DFT results

compound & system & theory & mean distance from S to 3 In neighbours (for the defect's S) [Å] \\
\hline
bixbyite diindium trioxide & S$_\text{O}$ defect, q = 0, point group C1 & HSE06 at r2SCAN's lattice & 2.399 \\